Computed values

Crystal; Case; Method; Shortest adsorbate–surface Cl–Zr distance [Å]; Shortest adsorbate–surface Si–O distance [Å]; Shortest H···Cl hydrogen-bond distance (surface O-H donor) [Å]; Maximum change in Si–Cl bond length upon adsorption [Å]
SiCl₄ adsorbate on a hydroxylated monoclinic ZrO₂(001) surface with a bridging OH coverage of 7.5 per nm²; not dissociated, surface concentration 0.93E14 cm-2; r2SCAN+rVV10; 2.75; 1.64; 2.25; 0.309